Computed values

Compound  Symmetry  Case  Theory  Remark  Energy of formation [eV]
ordered Mg0.25Cd0.25Zn0.5O  R3m  neutral oxygen vacancy (V_O) (next to 1 Cd and 3 Mg), 32-atom supercell, referenced to the pure elements  MACE-MPA-0+D3(BJ) (machine-learned potential)  -  5.32
GaAl5As3Sb3  Pm  neutral arsenic-on-aluminum antisite (As_Al) (site 3 of 5), 48-atom supercell, referenced to the pure elements  r2SCAN  -  2.22
Mg4RhCu3  P4/mmm  neutral copper vacancy (V_Cu) (site 1 of 3), 32-atom supercell, referenced to the pure elements  r²SCAN+SOC  doubtful: it includes the strain energy of another functional's geometry  0.41
Co4NiCu  P-6  neutral copper vacancy (V_Cu), 36-atom supercell, referenced to the pure elements  mBEEF  doubtful: it includes the strain energy of another functional's geometry  1.17
Ir7In  Fm-3m  neutral Ir vacancy (next to 12 Ir), 32-atom cell, Ir-rich  r2SCAN  -  2.76
TiNbWN3  P3m1  neutral Nb-on-W antisite, 24-atom cell, from the pure elements  HSE06  doubtful: it includes the strain energy of another functional's geometry  -2.23
Sc8PTe3S3  R-3m  neutral nitrogen interstitial defect (N_i), 30-atom supercell, referenced to the pure elements  SevenNet-0 (machine-learned potential)  -  -2.14
Ni4CuIn  F-43m  neutral In vacancy, 24-atom cell, from the pure elements  r2SCAN  not the ground state; doubtful  2.88
Ti2IrO5  C2/m  neutral titanium vacancy (V_Ti) (site 2 of 2), 48-atom supercell, referenced to the pure elements  HSE06  doubtful: it includes the strain energy of another functional's geometry  1.55
PtPd3Se8  C2/m  neutral palladium vacancy (V_Pd) (site 2 of 2), 36-atom supercell, referenced to the pure elements  LDA  doubtful: it includes the strain energy of another functional's geometry  2.17
TaRhCuGa  F-43m  neutral gallium-on-rhodium antisite (Ga_Rh), 32-atom supercell, referenced to the pure elements  PBEsol  doubtful  2.65
Ba2Ag3Al4Sn  P-4m2  neutral silver-on-aluminum antisite (Ag_Al) (site 2 of 3), 30-atom supercell, referenced to the pure elements  HSE06  doubtful: it includes the strain energy of another functional's geometry  0.17
Zr4SnC2Sb  P-6m2  neutral zirconium vacancy (V_Zr) (site 1 of 2), 32-atom supercell, referenced to the pure elements  PET-OMat-S (machine-learned potential)  -  3.79
Sc3ZnAl3Ge2  P31m  neutral Sc interstitial, 27-atom cell, from the pure elements  rev-vdW-DF2  doubtful: it includes the strain energy of another functional's geometry  3.28
Ga6PAs5  P-4m2  neutral Ga vacancy (site 3 of 3), 24-atom cell, from the pure elements  HSE06  doubtful: it includes the strain energy of another functional's geometry  4.64
BaLa2Zn3  P4/mmm  neutral Zn vacancy (13-fold site), 24-atom cell, from the pure elements  PBEsol  -  0.80